According to ωB97M-V//r²SCAN+rVV10, CO2 adsorbed on the bare a-InGaZnO4 surface (a = amorphous) (coverage 0.86 per nm², intact) (remark: not checked against measurements; one small patch, and a learned potential made the glass; a bond of the surface opens) has an E_slab+ads − E_slab − E_ads,free of -1.38 eV.

At the r²SCAN+rVV10 level, the reaction O-SiMe2(NMe2)* + H2O2 → O-SiMe(NMe2)(OMe)* + H2O (oxidant's insertion; following O-H* + SiMe2(NMe2)2 → O-SiMe2(NMe2)* + HNMe2; the grafted Si is bonded to one O of the surface) on α-cristobalite SiO2(101) with 4.9 Q3 silanols (single Si-OH) per nm² (1.63 nm² cell) (remark: a structure isn't fully relaxed) shows a Bader atomic charge Q(Si) of the reacting atom in the transition-state structure of 3.10 e, a Bader atomic charge Q(C) of the reacting atom in the transition-state structure of -0.34 e and a Bader atomic charge Q(H) of the reacting atom in the transition-state structure of 0.62 e.